{"compound": "monoclinic Ce₃O₆V", "space_group": "P2₁/c", "method": "r2SCAN+U", "largest atomic moment [μB]": 1.99, "magnetisation [T]": 0.41, "size of the spin polarisation at Fermi level [%]": 100, "lead of parallel spins over the best other order [meV per magnetic atom]": 9}
{"compound": "tetragonal CoO₄Sr₂(0 0 1)", "space_group": "I4/mmm", "method": "DFT (r2SCAN)", "work function [eV]": 3.1}
{"compound": "hexagonal Cu₂Rh₃Sb", "space_group": "P-62m", "method": "DFT (r2SCAN)", "density [g/cm³]": 10.96, "energy above competing phases [meV/atom]": 106, "cohesive energy [eV/atom]": 4.55, "states at Fermi level [per eV per atom]": 0.55}
{"compound": "orthorhombic CrMgO₄V", "space_group": "Imma", "method": "r2SCAN+U", "energy of formation [eV/atom]": -2.7}
{"compound": "tetragonal O₃SZn₄", "space_group": "I-42m", "method": "full matrix elements in PBEsol, on HSE06's bands", "electron mobility from full matrix elements [cm²/(V s)]": 450}
{"compound": "monoclinic AgCuNd", "space_group": "C2/m", "method": "DFT (r2SCAN)", "remark": "4f levels left out", "calculated band gap [eV]": 0.0}
{"compound": "monoclinic C₃Ho₂Re₂", "space_group": "C2/m", "system": "gap: HSE06", "method": "PBEsol, with independent particles", "thickness for an optical density of 3 at 193 nm [nm]": 50, "film's refractive index n at 193 nm": 1.88, "film's extinction coefficient k at 193 nm": 2.14}
{"compound": "Sr3CaTi4O12", "space_group": "C2", "method": "hybrid DFT (HSE06)", "volume [Å³/atom]": 12}
{"compound": "monoclinic Ca₂IrO₆Ru", "space_group": "P2₁/c", "method": "DFT (r2SCAN)", "volume [Å³/atom]": 11}
{"compound": "monoclinic Cu₂GeS₂Te₂Zn", "space_group": "C2", "method": "hybrid DFT (HSE06)", "calculated least direct gap [eV]": 1.07, "calculated band gap with spin-orbit coupling [eV]": 0.96}
{"compound": "Magnéli phase O₉V₅", "space_group": "P-1", "method": "DFT (r2SCAN)", "calculated band gap [eV]": 0.0, "measured": "band gap 0.2 eV"}
{"compound": "orthorhombic Ba₆CuPt", "space_group": "Amm2", "method": "r2SCAN, for the best-conducting or the mean polarisation", "remark": "above a zero of ε1 at 3.12 eV that is too damped to count", "energy of the lowest plasmon for the best-conducting or the mean polarisation [eV]": 7.35}